Computed values

At the r²SCAN ΔSCF on r²SCAN+rVV10 geometries level, a Cl atom (in AlCl2; bonded to Al; one of 2 alike) of reacted AlCl3 (split into AlCl2 (on O) and CH3Cl (with CH3 from the slab, with no bond to the surface)) on α-cristobalite SiO2(101) with 4.9 OCH3 per nm² (coverage 0.61 per nm²) (remark: not checked against measurements; other products may be lower) shows a Cl 2p3/2 binding energy minus that of Cl bonded to Al in gaseous AlCl3 of -2.81 eV, a ΔBE_initial(Cl 2p3/2) vs. Cl bonded to Al in AlCl3(g) of -1.99 eV and a final-state effect on the Cl 2p3/2 core-electron binding energy shift from Cl bonded to Al in gaseous AlCl3 of -0.82 eV.

At the r²SCAN molecular dynamics level, one impact of a neutral 50 eV Ar atom on Si(100)-2×1 fully covered by Br-Si-Si-Br dimers (0° incidence (along the normal), aimed 0.1 Å from the top Si atom, passing an Br 2.1 Å above the top at 0.77 Å and an Si at the top at 0.10 Å, slab temperature 0 K) (remark: not checked against measurements; not converged with the k-mesh; one trajectory, not a mean) shows a count of broken slab bonds among the remaining atoms after relaxation of 8 and a number of bonds newly made in the slab between the atoms left, after relaxation of 11.

At the PBE0-D3(BJ)/SMD//B3LYP-D4 level, the scission of the Si-N bond of Si(NH2)(OH)2-NH2 (a Si3N4 model cluster) by H2F3⁻ in aqueous solution (extra explicit waters: 3, etchant: 1 M, mechanism: associative) (remark: this method missed its lab check) shows a G(reactant complex) − G(separated reactants) at 25 °C of -19.1 kJ/mol, a G(TS1) − G(separated reactants) for Si–F bond formation with H transfer at 25 °C of 18.8 kJ/mol, a relative Gibbs energy of intermediate 1 (adduct, 25 °C, separated reactants = 0) of -34.3 kJ/mol, a Gibbs free energy change from the separated reactants to the second intermediate, an adduct, at 25 °C of -37.9 kJ/mol, a G_rel of transition state 2 (H transfer and Si–N bond rupture, 25 °C, zero at the isolated reactants) of -21.6 kJ/mol and a product-complex free energy at 25 °C, referenced to the free reactants of -69.9 kJ/mol.

At the PBEsol on HSE06 geometries level, nitrogen substituting for oxygen adjacent to strontium substituting for hafnium (NO–SrHf) in HfO4Zr [Pc, no. 7] (polar orthorhombic phase, Hf and Zr in alternate (001) planes, charge +2, spin 1/2, on the O site with 2 Hf and 1 Zr at a mean 2.11 Å, about C1 symmetry, nucleus: O with 1 N at 1.32 Å, 1 Hf at 2.17 Å, 1 Zr at 2.44 Å and 1 Sr at 2.49 Å, 1.32 Å from the atom with the most spin) shows an a_iso(¹⁷O) of -7.13 MHz, an anisotropic ¹⁷O hyperfine coupling constant b (A∥ = a + 2b) of -30.7 MHz, an oxygen-17 quadrupole coupling constant (QCC) of -11.1 MHz and a Voronoi spin population of the atom of 0.180 electrons.